DFT results

HSE06 hybrid DFT run on zinc-blende AlAs, P replacing Al, uncharged (remark: from a small supercell, whose images affect the defect strongly; the force constants are rough) finished: P–As bond-stretching stiffness for each of the 4 As atoms closest to P = 3.0 eV/Å²